DFT results

β-Mn-type Ag<sub>2</sub>Pd<sub>3</sub>S | r2SCAN | 400–700 nm absorption cross section per volume of a sphere in water in the small-particle limit 16 μm²/μm³ | 700–1350 nm absorption cross section per volume of a sphere in water in the small-particle limit 6.5 μm²/μm³
SnAg<sub>5</sub>Mg<sub>2</sub> [I4/mmm, tetragonal] | r2SCAN | 400–700 nm absorption cross section per volume of a sphere in water in the small-particle limit 17 μm²/μm³ | 700–1350 nm absorption cross section per volume of a sphere in water in the small-particle limit 1.8 μm²/μm³
ScMo2 [Fd-3m] | r2SCAN | 400–700 nm absorption cross section per volume of a sphere in water in the small-particle limit 11 μm²/μm³ | 700–1350 nm absorption cross section per volume of a sphere in water in the small-particle limit 3.8 μm²/μm³
ZrHf<sub>2</sub>Mg<sub>2</sub> [I4/mmm, tetragonal] | r2SCAN | 400–700 nm absorption cross section per volume of a sphere in water in the small-particle limit 15 μm²/μm³ | 700–1350 nm absorption cross section per volume of a sphere in water in the small-particle limit 3.9 μm²/μm³
Zn<sub>11</sub>Nd [I4<sub>1</sub>/amd, tetragonal] | r2SCAN | 400–700 nm absorption cross section per volume of a sphere in water in the small-particle limit 7.6 μm²/μm³ | 700–1350 nm absorption cross section per volume of a sphere in water in the small-particle limit 3.2 μm²/μm³
Sc<sub>2</sub>Ca<sub>2</sub>Ge<sub>2</sub>O [I4/mmm, tetragonal] | r2SCAN | 400–700 nm absorption cross section per volume of a sphere in water in the small-particle limit 14 μm²/μm³ | 700–1350 nm absorption cross section per volume of a sphere in water in the small-particle limit 4.9 μm²/μm³
GaRhZr [Pnma, orthorhombic] | r2SCAN | 400–700 nm absorption cross section per volume of a sphere in water in the small-particle limit 13 μm²/μm³ | 700–1350 nm absorption cross section per volume of a sphere in water in the small-particle limit 4.5 μm²/μm³
PtPdHf [P-3m1, trigonal] | r2SCAN | 400–700 nm absorption cross section per volume of a sphere in water in the small-particle limit 16 μm²/μm³ | 700–1350 nm absorption cross section per volume of a sphere in water in the small-particle limit 7.5 μm²/μm³
ScNiGa [C2/m] | r2SCAN | 400–700 nm absorption cross section per volume of a sphere in water in the small-particle limit 18 μm²/μm³ | 700–1350 nm absorption cross section per volume of a sphere in water in the small-particle limit 6.0 μm²/μm³
Mg14AlSb [Amm2] | r2SCAN | 400–700 nm absorption cross section per volume of a sphere in water in the small-particle limit 6.1 μm²/μm³ | 700–1350 nm absorption cross section per volume of a sphere in water in the small-particle limit 1.3 μm²/μm³
AlAg<sub>3</sub>La<sub>2</sub> [Fmmm, orthorhombic] | r2SCAN | 400–700 nm absorption cross section per volume of a sphere in water in the small-particle limit 30 μm²/μm³ | 700–1350 nm absorption cross section per volume of a sphere in water in the small-particle limit 5.4 μm²/μm³
InPtNiMn [F-43m, cubic] | r2SCAN | 400–700 nm absorption cross section per volume of a sphere in water in the small-particle limit 23 μm²/μm³ | 700–1350 nm absorption cross section per volume of a sphere in water in the small-particle limit 7.9 μm²/μm³